Computed values

Ti$_3$SbN (Pm$\bar{3}$m)
functional: DFT (r2SCAN)
bulk modulus: 155 GPa